Simulation summary

At the r²SCAN level, a •N≡Ga3 center near the SiO2 interface with polar GaN surfaces (0.9 Å into the GaN from interface 2, the N face, (000-1), of GaN against SiO2, total charge +1, reaction: N-H + H on an anion → bare N + H2) (remark: one path at one site in one model; more than one step, with one saddle converged; the reactants have a lower arrangement; a lower spin state wasn't relaxed; only H's modes are counted; not checked against measurements) shows a ZPE(TS) − ZPE(initial state), H isotope of -0.303 eV, a change in forward barrier height due to zero-point energy, deuterated of -0.214 eV, a zero-point shift of the backward barrier, protium of -0.017 eV, a ΔE_ZPE,rev (D) of -0.012 eV, a zero-point energy correction to the reaction energy, with hydrogen of -0.286 eV and a reaction-energy shift from zero-point motion for ²H of -0.202 eV. According to r²SCAN, an O vacancy near the interface of amorphous Al2O3 on amorphous InGaZn4O7 (0.2 Å into the amorphous InGaZn4O7 from interface 2, total charge +1, reaction: H in the O vacancy → the vacancy + H on a nearby anion) (remark: one path at one site in one model; may include a change elsewhere in the stack; the end differs between HSE06 and r2SCAN; only H's modes are counted; not checked against measurements) has a ZPE(TS) − ZPE(initial state), H isotope of -0.060 eV, a change in forward barrier height due to zero-point energy, deuterated of -0.042 eV, a zero-point shift of the backward barrier, protium of -0.213 eV, a ΔE_ZPE,rev (D) of -0.151 eV, a zero-point energy correction to the reaction energy, with hydrogen of 0.153 eV and a reaction-energy shift from zero-point motion for ²H of 0.109 eV. At the r²SCAN level, a Ge dangling bond back-bonded to three Si atoms near the SiO₂/relaxed Si₀.₇₅Ge₀.₂₅(001) interface (0.5 Å into the Si0.75Ge0.25 from interface 2, total charge +1, reaction: Ge-H + H on an anion → bare Ge + H2) (remark: one path at one site in one model; only H's modes are counted; the same calculation in HSE06 missed its lab check) shows a ZPE(TS) − ZPE(initial state), H isotope of -0.109 eV, a change in forward barrier height due to zero-point energy, deuterated of -0.077 eV, a zero-point shift of the backward barrier, protium of 0.060 eV, a ΔE_ZPE,rev (D) of 0.043 eV, a zero-point energy correction to the reaction energy, with hydrogen of -0.169 eV and a reaction-energy shift from zero-point motion for ²H of -0.120 eV. At the r²SCAN level, a Ge dangling bond (backed by three Ge) near the interface of SiO2 on Ge(001) (1.1 Å into the Ge from interface 2, total charge 0, reaction: Ge• + H2 → Ge-H + H) (remark: one path at one site in one model; the end was held apart, and is no minimum; a doubtful saddle; no saddle lies above both ends; only H's modes are counted; not checked against measurements) shows a ZPE(TS) − ZPE(initial state), H isotope of -0.094 eV, a change in forward barrier height due to zero-point energy, deuterated of -0.067 eV, a zero-point shift of the backward barrier, protium of 0.000 eV, a ΔE_ZPE,rev (D) of 0.000 eV, a zero-point energy correction to the reaction energy, with hydrogen of -0.094 eV and a reaction-energy shift from zero-point motion for ²H of -0.067 eV. According to r²SCAN, three-coordinated Si defect (2 × Si, 1 × O neighbors) near the interface of Si(001) with HfO₂ (0.6 Å into the Si from interface 2, the lower (001) face of Si against HfO2, total charge +1, reaction: Si-H → bare Si + H in a nearby bond) (remark: one path at one site in one model; only H's modes are counted; the same calculation in HSE06 missed its lab check) has a ZPE(TS) − ZPE(initial state), H isotope of -0.062 eV, a change in forward barrier height due to zero-point energy, deuterated of -0.044 eV, a zero-point shift of the backward barrier, protium of -0.058 eV, a ΔE_ZPE,rev (D) of -0.041 eV, a zero-point energy correction to the reaction energy, with hydrogen of -0.005 eV and a reaction-energy shift from zero-point motion for ²H of -0.003 eV. According to r²SCAN, three-coordinated Si bonded to one Ge, one O and one Si near the interface of HfO₂/SiO₂ on Si₀.₇₅Ge₀.₂₅(001) biaxially strained to Si (0.6 Å into the Si0.75Ge0.25 from interface 1, the upper (001) face of Si0.75Ge0.25 against SiO2, total charge 0, reaction: Si-H + H′2 → Si-H′ + HH′) (remark: one path at one site in one model; more than one step, with one saddle converged; only H's modes are counted; the same calculation in HSE06 missed its lab check) has a ZPE(TS) − ZPE(initial state), H isotope of -0.044 eV, a change in forward barrier height due to zero-point energy, deuterated of -0.031 eV, a zero-point shift of the backward barrier, protium of -0.013 eV, a ΔE_ZPE,rev (D) of -0.009 eV, a zero-point energy correction to the reaction energy, with hydrogen of -0.031 eV and a reaction-energy shift from zero-point motion for ²H of -0.022 eV. At the r²SCAN level, near-interface regular oxygen atom, a-HfO₂ on a-InGa₃Zn₂O₈ (5.8 Å into the amorphous HfO2 from interface 1, total charge +1, reaction: O-H → H on another O, sought towards the channel's middle) (remark: one path at one site in one model; the reactants have a lower arrangement; only H's modes are counted; not checked against measurements) shows a ZPE(TS) − ZPE(initial state), H isotope of -0.145 eV, a change in forward barrier height due to zero-point energy, deuterated of -0.103 eV, a zero-point shift of the backward barrier, protium of -0.137 eV, a ΔE_ZPE,rev (D) of -0.097 eV, a zero-point energy correction to the reaction energy, with hydrogen of -0.008 eV and a reaction-energy shift from zero-point motion for ²H of -0.006 eV. At the r²SCAN level, oxygen vacancy near the a-Al₂O₃/a-InGa₃Zn₂O₈ interface (2.6 Å into the amorphous InGa3Zn2O8 from interface 1, total charge 0, reaction: the O vacancy + H2 → 2 H on its cations) (remark: one path at one site in one model; only H's modes are counted; not checked against measurements) shows a ZPE(TS) − ZPE(initial state), H isotope of -0.104 eV, a change in forward barrier height due to zero-point energy, deuterated of -0.073 eV, a zero-point shift of the backward barrier, protium of -0.098 eV, a ΔE_ZPE,rev (D) of -0.069 eV, a zero-point energy correction to the reaction energy, with hydrogen of -0.006 eV and a reaction-energy shift from zero-point motion for ²H of -0.004 eV. According to r²SCAN, a Ge dangling bond (backed by two Ge and one O) near the interface of Al2O3 on Ge(001) (0.3 Å into the Ge from interface 2, the lower (001) face of Ge against Al2O3, total charge 0, reaction: Ge-H → bare Ge + H in a nearby bond) (remark: one path at one site in one model; only H's modes are counted; not checked against measurements) has a ZPE(TS) − ZPE(initial state), H isotope of -0.078 eV, a change in forward barrier height due to zero-point energy, deuterated of -0.055 eV, a zero-point shift of the backward barrier, protium of -0.054 eV, a ΔE_ZPE,rev (D) of -0.038 eV, a zero-point energy correction to the reaction energy, with hydrogen of -0.024 eV and a reaction-energy shift from zero-point motion for ²H of -0.017 eV. According to r²SCAN, a Si dangling bond (backed by two Si and one O) near the interface of SiO2 on Si(001) (model 3) (0.7 Å into the Si from interface 2, total charge 0, reaction: Si-H → bare Si + H in a nearby bond) (remark: one path at one site in one model; only H's modes are counted; the same calculation in HSE06 missed its lab check) has a ZPE(TS) − ZPE(initial state), H isotope of -0.071 eV, a change in forward barrier height due to zero-point energy, deuterated of -0.050 eV, a zero-point shift of the backward barrier, protium of -0.044 eV, a ΔE_ZPE,rev (D) of -0.031 eV, a zero-point energy correction to the reaction energy, with hydrogen of -0.027 eV and a reaction-energy shift from zero-point motion for ²H of -0.019 eV. According to r²SCAN, an N vacancy near the Si₃N₄/polar-GaN interfaces (1.4 Å into the GaN from interface 1, the Ga face, (0001), of GaN against Si3N4, total charge +1, reaction: the N vacancy + H2 → 2 H on its cations) (remark: one path at one site in one model; the start is hardly a minimum; only H's modes are counted, with one too many at the saddle; not checked against measurements) has a ZPE(TS) − ZPE(initial state), H isotope of -0.027 eV, a change in forward barrier height due to zero-point energy, deuterated of -0.019 eV, a zero-point shift of the backward barrier, protium of 0.030 eV, a ΔE_ZPE,rev (D) of 0.021 eV, a zero-point energy correction to the reaction energy, with hydrogen of -0.057 eV and a reaction-energy shift from zero-point motion for ²H of -0.040 eV. At the r²SCAN level, near-interface regular oxygen atom, a-HfO₂ on a-InGaZnO₄ (0.9 Å into the amorphous InGaZnO4 from interface 2, total charge +1, reaction: O-H → H on another O, sought towards the channel's middle) (remark: one path at one site in one model; only H's modes are counted; not checked against measurements) shows a ZPE(TS) − ZPE(initial state), H isotope of -0.135 eV, a change in forward barrier height due to zero-point energy, deuterated of -0.095 eV, a zero-point shift of the backward barrier, protium of -0.139 eV, a ΔE_ZPE,rev (D) of -0.098 eV, a zero-point energy correction to the reaction energy, with hydrogen of 0.004 eV and a reaction-energy shift from zero-point motion for ²H of 0.003 eV. According to r²SCAN, vacant O site near the boundary between non-crystalline SiO₂ and non-crystalline InGaZnO₄ (model 2) (0.5 Å into the amorphous InGaZnO4 from interface 2, total charge +1, reaction: H in the O vacancy → the vacancy + H on a nearby anion) (remark: one path at one site in one model; may include a change elsewhere in the stack; only H's modes are counted, with one too many at the saddle; not checked against measurements) has a ZPE(TS) − ZPE(initial state), H isotope of -0.084 eV, a change in forward barrier height due to zero-point energy, deuterated of -0.059 eV, a zero-point shift of the backward barrier, protium of -0.163 eV, a ΔE_ZPE,rev (D) of -0.116 eV, a zero-point energy correction to the reaction energy, with hydrogen of 0.079 eV and a reaction-energy shift from zero-point motion for ²H of 0.056 eV. At the r²SCAN level, missing O atom near the interface of a GeO₂ film on Ge(001) (0.6 Å into the amorphous GeO2 from interface 1, total charge 0, reaction: Ge-Ge + H2O → Ge-OH + H-Ge) (remark: one path at one site in one model; an end point may not be fully relaxed; may include a change elsewhere in the stack; the path dips below its start; only H's modes are counted, with one too many at the saddle; not checked against measurements) shows a ZPE(TS) − ZPE(initial state), H isotope of -0.025 eV, a change in forward barrier height due to zero-point energy, deuterated of -0.018 eV, a zero-point shift of the backward barrier, protium of 0.086 eV, a ΔE_ZPE,rev (D) of 0.061 eV, a zero-point energy correction to the reaction energy, with hydrogen of -0.111 eV and a reaction-energy shift from zero-point motion for ²H of -0.079 eV. According to r²SCAN, oxygen vacancy near the a-Al₂O₃/a-In₃GaZn₂O₈ interface (2.1 Å into the amorphous Al2O3 from interface 2, total charge +1, reaction: H in the O vacancy → the vacancy + H on a nearby anion) (remark: one path at one site in one model; the products have a lower arrangement; only H's modes are counted, with one too many at the saddle; not checked against measurements) has a ZPE(TS) − ZPE(initial state), H isotope of 0.016 eV, a change in forward barrier height due to zero-point energy, deuterated of 0.011 eV, a zero-point shift of the backward barrier, protium of -0.095 eV, a ΔE_ZPE,rev (D) of -0.067 eV, a zero-point energy correction to the reaction energy, with hydrogen of 0.111 eV and a reaction-energy shift from zero-point motion for ²H of 0.078 eV. At the r²SCAN level, a regular Si-O bond near the interface of nitrided SiO2 on 4H-SiC(11-20) (0.7 Å into the amorphous SiO2 from interface 1, total charge 0, reaction: Si-O + H2O → Si-OH + H-O) (remark: one path at one site in one model; may include a change elsewhere in the stack; only H's modes are counted; not checked against measurements) shows a ZPE(TS) − ZPE(initial state), H isotope of -0.141 eV, a change in forward barrier height due to zero-point energy, deuterated of -0.100 eV, a zero-point shift of the backward barrier, protium of -0.129 eV, a ΔE_ZPE,rev (D) of -0.091 eV, a zero-point energy correction to the reaction energy, with hydrogen of -0.012 eV and a reaction-energy shift from zero-point motion for ²H of -0.009 eV. According to r²SCAN, oxygen vacancy near the a-HfO₂/a-In₃GaZn₂O₈ interface (0.5 Å into the amorphous In3GaZn2O8 from interface 1, total charge +2, reaction: H in the O vacancy + H on a nearby anion → the vacancy + H2) (remark: one path at one site in one model; the reactants have a lower arrangement; only H's modes are counted, with one too many at the saddle; not checked against measurements) has a ZPE(TS) − ZPE(initial state), H isotope of -0.115 eV, a change in forward barrier height due to zero-point energy, deuterated of -0.081 eV, a zero-point shift of the backward barrier, protium of -0.021 eV, a ΔE_ZPE,rev (D) of -0.015 eV, a zero-point energy correction to the reaction energy, with hydrogen of -0.094 eV and a reaction-energy shift from zero-point motion for ²H of -0.067 eV. According to r²SCAN, oxygen vacancy near the a-HfO₂/a-InGaZn₄O₇ interface (0.1 Å into the amorphous InGaZn4O7 from interface 2, total charge +2, reaction: H in the O vacancy + H on a nearby anion → the vacancy + H2) (remark: one path at one site in one model; only H's modes are counted, with one too many at the saddle; not checked against measurements) has a ZPE(TS) − ZPE(initial state), H isotope of -0.086 eV, a change in forward barrier height due to zero-point energy, deuterated of -0.061 eV, a zero-point shift of the backward barrier, protium of -0.031 eV, a ΔE_ZPE,rev (D) of -0.022 eV, a zero-point energy correction to the reaction energy, with hydrogen of -0.055 eV and a reaction-energy shift from zero-point motion for ²H of -0.039 eV. According to r²SCAN, a regular Si-N bond near the interface of Si3N4 on Si(001) (0.5 Å into the Si from interface 1, total charge 0, reaction: Si-N + H2 → Si-H + H-N) (remark: one path at one site in one model; only H's modes are counted; not checked against measurements) has a ZPE(TS) − ZPE(initial state), H isotope of -0.018 eV, a change in forward barrier height due to zero-point energy, deuterated of -0.013 eV, a zero-point shift of the backward barrier, protium of -0.157 eV, a ΔE_ZPE,rev (D) of -0.111 eV, a zero-point energy correction to the reaction energy, with hydrogen of 0.139 eV and a reaction-energy shift from zero-point motion for ²H of 0.098 eV. At the r²SCAN level, a regular O site near the interface of a-Al₂O₃ deposited on bixbyite In₂O₃(001) (5.1 Å into the amorphous Al2O3 from interface 2, total charge +1, reaction: O-H → H on another O, sought towards the channel's middle) (remark: one path at one site in one model; the reactants have a lower arrangement; only H's modes are counted; not checked against measurements) shows a ZPE(TS) − ZPE(initial state), H isotope of -0.142 eV, a change in forward barrier height due to zero-point energy, deuterated of -0.100 eV, a zero-point shift of the backward barrier, protium of -0.133 eV, a ΔE_ZPE,rev (D) of -0.094 eV, a zero-point energy correction to the reaction energy, with hydrogen of -0.008 eV and a reaction-energy shift from zero-point motion for ²H of -0.006 eV. At the r²SCAN level, AsGaIn≡As• near Al₂O₃ on As-terminated In₀.₅Ga₀.₅As(001) (1.3 Å into the In0.5Ga0.5As from interface 1, the upper As-terminated (001) face of In0.5Ga0.5As against Al2O3, total charge 0, reaction: As• + H2O → As-OH + H) (remark: one path at one site in one model; the released atom ends up bonded, not free; an end point may not be fully relaxed; more than one step, with one saddle converged; the path dips below its start; only H's modes are counted; not checked against measurements) shows a ZPE(TS) − ZPE(initial state), H isotope of -0.244 eV, a change in forward barrier height due to zero-point energy, deuterated of -0.173 eV, a zero-point shift of the backward barrier, protium of -0.068 eV, a ΔE_ZPE,rev (D) of -0.048 eV, a zero-point energy correction to the reaction energy, with hydrogen of -0.176 eV and a reaction-energy shift from zero-point motion for ²H of -0.124 eV. At the r²SCAN level, an N dangling bond (backed by three Ga) near the interface of SiO2 on the polar faces of Al0.25Ga0.75N (1.0 Å into the Al0.25Ga0.75N from interface 2, the N face, (000-1), of Al0.25Ga0.75N against SiO2, total charge +1, reaction: N-H + H on an anion → bare N + H2) (remark: one path at one site in one model; only H's modes are counted; not checked against measurements) shows a ZPE(TS) − ZPE(initial state), H isotope of -0.251 eV, a change in forward barrier height due to zero-point energy, deuterated of -0.178 eV, a zero-point shift of the backward barrier, protium of -0.058 eV, a ΔE_ZPE,rev (D) of -0.041 eV, a zero-point energy correction to the reaction energy, with hydrogen of -0.193 eV and a reaction-energy shift from zero-point motion for ²H of -0.137 eV. According to r²SCAN, an O3≡Si• dangling bond near the SiO₂/Si₀.₅Ge₀.₅(001) interface, with the Si₀.₅Ge₀.₅ pseudomorphically strained to Si (3.6 Å into the amorphous SiO2 from interface 2, total charge 0, reaction: Si• + H2O → Si-OH + H) (remark: one path at one site in one model; an end point may not be fully relaxed; the path dips below its start; only H's modes are counted; not checked against measurements) has a ZPE(TS) − ZPE(initial state), H isotope of -0.271 eV, a change in forward barrier height due to zero-point energy, deuterated of -0.192 eV, a zero-point shift of the backward barrier, protium of 0.003 eV, a ΔE_ZPE,rev (D) of 0.002 eV, a zero-point energy correction to the reaction energy, with hydrogen of -0.274 eV and a reaction-energy shift from zero-point motion for ²H of -0.194 eV. At the r²SCAN level, a Si dangling bond (backed by two Si and one O) near the interface of Al2O3 on Si(001) (0.6 Å into the Si from interface 2, the lower (001) face of Si against Al2O3, total charge 0, reaction: Si• + H2 → Si-H + H) (remark: one path at one site in one model; the released atom ends up bonded, not free; only H's modes are counted; the same calculation in HSE06 missed its lab check) shows a ZPE(TS) − ZPE(initial state), H isotope of -0.154 eV, a change in forward barrier height due to zero-point energy, deuterated of -0.109 eV, a zero-point shift of the backward barrier, protium of -0.196 eV, a ΔE_ZPE,rev (D) of -0.139 eV, a zero-point energy correction to the reaction energy, with hydrogen of 0.042 eV and a reaction-energy shift from zero-point motion for ²H of 0.029 eV. At the r²SCAN level, oxygen vacancy near the a-Al₂O₃/a-InGaZnO₄ interface (2.0 Å into the amorphous Al2O3 from interface 1, total charge +1, reaction: H in the O vacancy → the vacancy + H on a nearby anion) (remark: one path at one site in one model; the products have a lower arrangement; only H's modes are counted; not checked against measurements) shows a ZPE(TS) − ZPE(initial state), H isotope of -0.078 eV, a change in forward barrier height due to zero-point energy, deuterated of -0.055 eV, a zero-point shift of the backward barrier, protium of -0.177 eV, a ΔE_ZPE,rev (D) of -0.125 eV, a zero-point energy correction to the reaction energy, with hydrogen of 0.098 eV and a reaction-energy shift from zero-point motion for ²H of 0.069 eV. At the r²SCAN level, an O vacancy near the interface of monoclinic-phase HfO₂(001) on an amorphous SiO₂ layer (0.6 Å into the amorphous SiO2 from interface 1, total charge 0, reaction: the O vacancy + H2 → 2 H on its cations) (remark: one path at one site in one model; a lower spin state wasn't relaxed; only H's modes are counted, with one too many at the saddle; not checked against measurements) shows a ZPE(TS) − ZPE(initial state), H isotope of 0.033 eV, a change in forward barrier height due to zero-point energy, deuterated of 0.023 eV, a zero-point shift of the backward barrier, protium of -0.040 eV, a ΔE_ZPE,rev (D) of -0.028 eV, a zero-point energy correction to the reaction energy, with hydrogen of 0.073 eV and a reaction-energy shift from zero-point motion for ²H of 0.052 eV. According to r²SCAN, missing O atom near the interface of a Si₄O₅N₂ film on Si(001) (0.3 Å into the amorphous Si4O5N2 from interface 1, total charge 0, reaction: Si-Si + NH3 → Si-NH2 + H-Si) (remark: one path at one site in one model; an end point may not be fully relaxed; more than one step, with one saddle converged; only H's modes are counted; not checked against measurements) has a ZPE(TS) − ZPE(initial state), H isotope of -0.193 eV, a change in forward barrier height due to zero-point energy, deuterated of -0.136 eV, a zero-point shift of the backward barrier, protium of -0.064 eV, a ΔE_ZPE,rev (D) of -0.045 eV, a zero-point energy correction to the reaction energy, with hydrogen of -0.129 eV and a reaction-energy shift from zero-point motion for ²H of -0.091 eV. According to r2SCAN+rVV10, near-interface V_O, amorphous SiO₂ on 1L MoS₂ (2.5 Å into the amorphous SiO2 from interface 1, total charge 0, reaction: Si-Si + H2 → Si-H + H-Si) (remark: one path at one site in one model; only H's modes are counted; not checked against measurements) has a ZPE(TS) − ZPE(initial state), H isotope of 0.067 eV, a change in forward barrier height due to zero-point energy, deuterated of 0.047 eV, a zero-point shift of the backward barrier, protium of -0.081 eV, a ΔE_ZPE,rev (D) of -0.058 eV, a zero-point energy correction to the reaction energy, with hydrogen of 0.148 eV and a reaction-energy shift from zero-point motion for ²H of 0.105 eV. At the r²SCAN level, oxygen vacancy near the Al₂O₃/GaN(0001) interface (0.8 Å into the amorphous Al2O3 from interface 1, the Ga face, (0001), of GaN against Al2O3, total charge 0, reaction: the O vacancy + H2 → 2 H on its cations) (remark: one path at one site in one model; only H's modes are counted; not checked against measurements) shows a ZPE(TS) − ZPE(initial state), H isotope of -0.099 eV, a change in forward barrier height due to zero-point energy, deuterated of -0.070 eV, a zero-point shift of the backward barrier, protium of -0.098 eV, a ΔE_ZPE,rev (D) of -0.069 eV, a zero-point energy correction to the reaction energy, with hydrogen of 0.000 eV and a reaction-energy shift from zero-point motion for ²H of 0.000 eV. According to r²SCAN, oxygen vacancy near the a-HfO₂/a-In₂O₃ interface (0.6 Å into the amorphous In2O3 from interface 1, total charge +2, reaction: H in the O vacancy + H on a nearby anion → the vacancy + H2) (remark: one path at one site in one model; the reactants have a lower arrangement; only H's modes are counted; not checked against measurements) has a ZPE(TS) − ZPE(initial state), H isotope of -0.106 eV, a change in forward barrier height due to zero-point energy, deuterated of -0.075 eV, a zero-point shift of the backward barrier, protium of -0.017 eV, a ΔE_ZPE,rev (D) of -0.012 eV, a zero-point energy correction to the reaction energy, with hydrogen of -0.089 eV and a reaction-energy shift from zero-point motion for ²H of -0.063 eV. According to r²SCAN, an N vacancy near the interface of Al2O3 on Al0.25Ga0.75N(0001) (6.1 Å into the Al0.25Ga0.75N from interface 2, the N face, (000-1), of Al0.25Ga0.75N against Al2O3, total charge +2, reaction: H in the N vacancy → the vacancy + H on a nearby anion) (remark: one path at one site in one model; the products have a lower arrangement; only H's modes are counted; not checked against measurements) has a ZPE(TS) − ZPE(initial state), H isotope of 0.007 eV, a change in forward barrier height due to zero-point energy, deuterated of 0.005 eV, a zero-point shift of the backward barrier, protium of -0.152 eV, a ΔE_ZPE,rev (D) of -0.108 eV, a zero-point energy correction to the reaction energy, with hydrogen of 0.159 eV and a reaction-energy shift from zero-point motion for ²H of 0.112 eV.